When the capture of a free electron by vapor-phase GeH$_2$(NH$_2$) with dissociation to GeH$_2$⁻ + NH$_2$ is calculated with B2GP-PLYP-D3(BJ)//ωB97X-D3(BJ) (remark: not checked against measurements), the thermochemical threshold energy at 0 K is 1.55 eV.